DFT results

CdMnTe2 (space group Cm) (under biaxial strain of +1.5% in the (001) plane) was studied in PBEsol, where its electron effective mass equals 1.21 m₀. tricadmium silicate (Cd3SiO5) (space group P4/nmm) (under biaxial strain of -0.5% in the (001) plane) was studied in PBEsol, where its electron effective mass equals 0.24 m₀. When SiO2 (amorphous) is measured, the electron mass is 0.5 m_e (film, tunnelling effective mass, thermally grown thin oxide, Fowler-Nordheim tunnelling). Within PBEsol, moganite (silica) is found to have an electron effective mass of 0.50 m₀. cubic SrSnO3 (space group Pm-3m) (at 7.5 GPa) was studied in PBE, where its electron effective mass equals 0.21 m₀.